According to MGGAC, a (100) slab of gamma-SrRh2As2 (slab thickness = 6.0 Å) has an electron work function of 4.15 eV.